Computed values

At the r2SCAN level, dissolved Ag in TiSi2 (space group Fddd) (rich limits set by the pure elements or spontaneous vacancies, ignoring other compounds) (remark: this method missed its lab check) shows an equilibrium activation energy for diffusion by the Si vacancy mechanism, relative to its most stable site (Ti-rich limit) of 2.07 eV and an equilibrium E_a for Si-vacancy-assisted diffusion from the ground-state site, Si-rich of 3.12 eV.
At the RPBE on r²SCAN geometries level, Co solute in Si2Ta (space group P6222) (rich limits set by the pure elements or spontaneous vacancies, ignoring other compounds) (remark: the same calculation in r2SCAN missed its lab check) shows an equilibrium activation energy for diffusion by the Si vacancy mechanism, relative to its most stable site (Ta-rich limit) of 2.02 eV and an equilibrium E_a for Si-vacancy-assisted diffusion from the ground-state site, Si-rich of 2.96 eV.
At the RPBE on r²SCAN geometries level, In solute in NiSi (space group Pnma) (rich limits set by the pure elements or spontaneous vacancies, ignoring other compounds) (remark: the same calculation in r2SCAN missed its lab check; this route is in doubt) shows an equilibrium activation energy for diffusion by the Si vacancy mechanism, relative to its most stable site (Ni-rich limit) of 1.75 eV and an equilibrium E_a for Si-vacancy-assisted diffusion from the ground-state site, Si-rich of 2.68 eV.
According to PBEsol on r²SCAN geometries, Al solute in MoSi2 (space group I4/mmm) (rich limits set by the pure elements or spontaneous vacancies, ignoring other compounds) (remark: the same calculation in r2SCAN missed its lab check; may not be converged with the cell's size; this route is in doubt) has an equilibrium activation energy for diffusion by the Si vacancy mechanism, relative to its most stable site (Mo-rich limit) of 2.41 eV and an equilibrium E_a for Si-vacancy-assisted diffusion from the ground-state site, Si-rich of 3.32 eV.
According to PBEsol on r²SCAN geometries, Li solute in Si2W (space group I4/mmm) (rich limits set by the pure elements or spontaneous vacancies, ignoring other compounds) (remark: the same calculation in r2SCAN missed its lab check; may not be converged with the cell's size; this route is in doubt) has an equilibrium activation energy for diffusion by the Si vacancy mechanism, relative to its most stable site (W-rich limit) of 2.50 eV and an equilibrium E_a for Si-vacancy-assisted diffusion from the ground-state site, Si-rich of 3.27 eV.
At the optB86b-vdW on r²SCAN geometries level, Na solute in CoSi2 (space group Fm-3m) (rich limits set by the pure elements or spontaneous vacancies, ignoring other compounds) (remark: the same calculation in r2SCAN missed its lab check; this route is in doubt) shows an equilibrium activation energy for diffusion by the Si vacancy mechanism, relative to its most stable site (Co-rich limit) of 2.28 eV and an equilibrium E_a for Si-vacancy-assisted diffusion from the ground-state site, Si-rich of 3.29 eV.